Formula & Symmetry & Case & Method & Remark & Result \\
\hline
ScTiIr & P31m & - & r2SCAN & - & a-axis length 6.552 angstrom; lattice constant c 4.378 angstrom \\
CoTeS & P3m1 & sheet, 4 layers & r2SCAN & - & D(E) averaged from about 0.2 eV below to about 0.2 eV above E_F 0.475 states/eV per atom \\
CaWO4 & I41/a & Sc substituting for Ca, 1 in 8 & PBEsol & - & substitution energy 1.08 eV \\
HfRuSb & F-43m & - & HSE06 & - & theoretical band gap E_g 0.00 eV \\
AgCuAsO₄ & I4̄ & neutral silver-on-copper antisite (Ag_Cu), cell size N_atoms = 28 & PBEsol & doubtful & net spin magnetic moment per cell 1.926 μB \\
RhPt₅(100) slab & Cmmm & thickness t = 7.8 Å & PBEsol & - & D(E) averaged from about 0.2 eV below to about 0.2 eV above E_F 1.722 states/eV per atom \\
SrAcFeO₄ & I4mm & neutral iron vacancy (V_Fe), cell size N_atoms = 35 & r2SCAN+rVV10 & - & D(E) averaged from about 0.4 eV below to about 0.4 eV above E_F 0.097 states/eV per atom; spin polarization near the Fermi level 82.72 %; net spin magnetic moment per cell 17 μB; largest local spin magnetic moment μ_spin 3.365 μB \\
RbLi₂F₃(100) slab & I4/mmm & thickness t = 5.8 Å & PBEsol & - & ionization energy 6.77 eV \\
Mg4La2NiAu & Amm2 & - & HSE06 & - & D(E) averaged from about 0.2 eV below to about 0.2 eV above E_F 0.424 states/eV per atom \\
CsHgInCl₆ & P312 & - & PBEsol & - & elastic constant C33 16.52 GPa; elastic constant C44 5.84 GPa; ν_H 0.358; speed of sound (longitudinal, polycrystalline) 2.487 km/s; transverse acoustic velocity v_T in polycrystalline form 1.171 km/s; Debye temperature (elastic) 121.5 K \\
Ir2CoPt & R3m & (11-20) surface, 5.4 Å film & HSE06 & - & magnetic moment 0.82 μB/atom \\
H6InGaN2F6 & Cm & - & PBEsol+D3(BJ) & - & volume per atom 9.5 A^3/atom \\
Sr2Rh3AgSb4 & P-4m2 & neutral Rh-on-Sb antisite (site 2 of 3), 30-atom cell, from the pure elements & PBEsol & - & E_form 1.54 eV \\
CaMg2Cu2 & P-1 & - & AM05 & - & D(E) averaged from about 0.4 eV below to about 0.4 eV above E_F 0.478 states/eV per atom \\
Ba2CaTeO6 & Fm-3m & (110) surface, 8.9 Å film & r2SCAN & - & E_surf 1.26 J/m^2 \\
HCuTlSeO₅ & P2₁/m & aluminum incorporated on the thallium sublattice (Al_Tl), substituted fraction x = 1/4 & r2SCAN+rVV10 & not the ground state & net spin magnetic moment per cell 2 μB; largest local spin magnetic moment μ_spin 0.579 μB \\
SrCaMg₂Ag₄ & Pmm2 & - & PET-OMat-S (machine-learned potential) & - & G_H 12.35 GPa; E_VRH 32.40 GPa; ω_max(Γ) of the simulation cell 240.3 1/cm; ν_H 0.311; speed of sound (longitudinal, polycrystalline) 2.986 km/s; transverse acoustic velocity v_T in polycrystalline form 1.563 km/s \\
IrPtSn₄ & P4/mmm & - & HSE06 & doubtful & D(E) averaged from about 0.4 eV below to about 0.4 eV above E_F 0.250 states/eV per atom \\
Nb₂IrSi₂ & C2/m & - & r2SCAN & - & a-axis length 10.04 angstrom; b-axis lattice constant 3.792 angstrom; lattice constant c 9.167 angstrom \\
YInGaN3 & - & (100) film, about 11 Å thick (on the ordered crystal's own axes), with Sb for the outermost N & r2SCAN & - & ionization energy 4.37 eV \\
MgRh₃Zn₂O₈ & R3̄m & neutral rhodium vacancy (V_Rh), 28-atom supercell, elemental reference states & PET-OMAD-S (machine-learned potential) & - & E_form 3.03 eV \\
Ti₂CGe MAX phase & P6₃/mmc & neutral titanium vacancy (V_Ti), 32-atom supercell, elemental reference states & LDA & doubtful: it includes the strain energy of another functional's geometry & E_form 4.95 eV \\
InVSe2 & P-6m2 & (11-20) surface, 4.9 Å film & PBEsol+DMFT & - & theoretical band gap E_g 0.00 eV \\
Hf2NbTe6 & C2/m & sheet, 1 layer & LDA & - & work function φ 4.90 eV \\